formula & symmetry & system & functional & remark & result \\
\hline
GeSi3 & P-4m2 & Li on Si's site, an ordered alloy, on the 2g site with 2 Si + 2 Ge neighbours at a mean 2.38 Å & DD-RSH-CAM & a charge may not be stable; this method missed its lab check on levels & FWHM at 300 K of the luminescence from hole capture by a centre of charge -1 0.24 eV \\
dissociative electron attachment to gas-phase ZnH(CF$_3$) yielding H⁻ and Zn(CF$_3$) & - & - & ωB97M-V//ωB97X-D3(BJ) & not checked against measurements & 0 K thermochemical threshold energy 2.62 eV \\
ruthenium (0001) bearing a complete H adlayer in the fcc positions & - & N atom (bonded to 2 C) of intact adsorbed 1,2,4-triazole, θ = 0.99 nm⁻² & PBEsol ΔSCF on r²SCAN+rVV10 geometries & not checked against measurements; a charge-transfer final state, so the main line may lie higher & core-level N 1s binding-energy shift (relative to N bonded to 2 C in gaseous triazole, after adding the adsorbate-free surface's work function) -0.99 eV \\
SiO$_2$/Si(001) & - & O atom (bonded to 2 Si at 1.60 to 1.62 Å with an angle of 143°; 3.8 Å from the defect's centre; 0.1 Å into the Si from the interface) at N on Si's site with added H (charge 0; 3.5 Å into the Si from the interface) in a stack & hybrid DFT (HSE06) & one small model of the interface & q_O (IAO, ground state) -0.92 e \\
amorphous indium zinc oxide with an atomic In:Zn ratio of 1:1 & - & O atom (bonded to 1 In and 3 Zn; 2.85 Å from the defect) at interstitial H (charge -1; as H on metal; nearest metals Zn at 1.6 Å, In at 1.9 Å, Zn at 2.4 Å, Zn at 2.7 Å and In at 2.8 Å) & DFT (r2SCAN) & not checked against measurements; a learned potential made the glass; usually not the lowest form at this charge; without the cell's charged background, about 0.2 eV higher per unit of positive charge; with the core hole its sign may differ & initial-state O 1s core-level binding energy shift relative to the O average in the defect-free film 0.28 eV; defect-induced initial-state shift in the O 1s binding energy of the same atom 0.06 eV \\
HBr-modified wurtzite ZnO(10$\bar{1}$0) (3.0 molecules/nm² adsorbed on the clean surface) & - & removal of one surface atom as ZnBr2(g), 1.34 nm² surface cell & RPBE//r²SCAN+rVV10 & not checked against measurements; an upper bound & E$_{rem}$, lowest value among the sites found, any ligands sourced from the surface 2.31 eV \\
the gas-phase ion-pair formation e⁻ + GeCl3(NHtBu) → GeCl3⁻ + NHtBu⁺ (rearranged) + e⁻ & - & - & ωB97M-V//ωB97X-D3(BJ) & not checked against measurements & 0 K thermochemical threshold energy 4.41 eV \\
bare Pt(111) facet & - & reaction RuCp2 → C10H9Ru* + H* (dissociative adsorption), 1.07 nm² surface cell & r²SCAN+rVV10 & its electronic state is in doubt; the saddle covers only a later part of the step & q$_B$(reacting Pt, TS) 0.05 e; q$_B$(reacting C, TS) -0.14 e; q$_B$(reacting H, TS) 0.04 e \\